Calculations on monoclinic TlTi2Cl6 in No. 12 with r2SCAN+U+rVV10 yield a Ti–Cl nearest-neighbor distance of 2.46 angstrom and a Tl–Cl nearest-neighbor distance of 3.13 angstrom. Calculations on monoclinic SrCuAsSe3 in No. 11 with DFT (r2SCAN) yield a Cu–Se nearest-neighbor distance of 2.48 angstrom, an As–Se nearest-neighbor distance of 2.59 angstrom and a Sr–Se nearest-neighbor distance of 3.09 angstrom.